Computed values

rock-salt NpSe by r2SCAN → magnetic moment 2.22 μ_B/atom
Ti$_{3}$VTe$_{8}$ [R$\bar{3}$m], 2D sheet, N = 2 layers by r²SCAN+D3(BJ) → calculated band gap E$_{g}$ 0.00 eV
Ti3VMoC5 [Cm] by LDA (remark: doubtful: it includes the strain energy of another functional's geometry) → energy of mixing ΔE$_{mix}$ (reference states: Ti$_{3}$V$_{2}$C$_{5}$ and Ti$_{3}$Mo$_{2}$C$_{5}$, both in space group C2/m) -2.801 meV atom⁻¹
Sc$_{2}$Ag$_{2}$SnS$_{6}$ [C2/m], neutral Ag antisite on the Sc site, 33 atoms per supercell by HSE06 → calculated max. energy gap near E$_{F}$ 0.967 eV, calculated energy gap between occupied and unoccupied states 0.000 eV
NbRh$_{8}$ [I4/mmm], (001) surface, t$_{film}$ = 3.8 Å by HSE06 → calculated band gap E$_{g}$ 0.00 eV
Re$_{2}$SSe$_{3}$ [P$\bar{1}$] by PET-MAD-S 1.6+D3(BJ) (machine-learned potential) (remark: without LO-TO splitting) → highest-frequency Γ mode without LO–TO splitting 399 1/cm
Cs$_{2}$IBr$_{3}$F$_{2}$ [I4mm] by r²SCAN+rVV10 → orientationally averaged effective hole mass (harmonic average) 1.717 m_e, energy of mixing ΔE$_{mix}$ (reference states: CsI$_{2}$F and CsBr$_{2}$F, both in space group P4/mmm) -24.12 meV atom⁻¹
Cd$_{3}$Zn$_{2}$S$_{2}$Te$_{3}$ [Imm2], (100) surface, t$_{film}$ = 8.6 Å by HISS (remark: doubtful: it includes the strain energy of another functional's geometry) → surface energy per unit area 0.29 J/m^2
Ru$_{4}$Zn$_{2}$GaGe [P4/mmm], Al-on-Ge substitution, 1/4 substitution by r2SCAN → a-axis lattice constant 4.230 Å, unit-cell parameter c 5.983 Å, avg. dopant–NN distance (8 neighbors) 2.616 Å, volumetric strain based on volume per atom 0.026 %
In$_{3}$AlN$_{3}$As [P3m1] by r²SCAN+SOC → density of states within about 0.4 eV of the Fermi energy 0.063 states/eV per atom
Fe3Ge [Pm-3m], Cd substituting for Ge, 1 in 8 by LDA → density of states within about 0.4 eV of the Fermi energy 0.986 states/eV per atom, spin polarization P close to the Fermi level -48.18 %, total spin magnetic moment of the cell 51.01 μ_B, largest on-site spin moment 2.143 μ_B
theta-MnN [I4/mmm], Sb substituting for Mn, 1 in 16 by LDA → density of states within about 0.4 eV of the Fermi energy 0.601 states/eV per atom, spin polarization P close to the Fermi level -3.93 %, total spin magnetic moment of the cell 2.67 μ_B, largest on-site spin moment 3.136 μ_B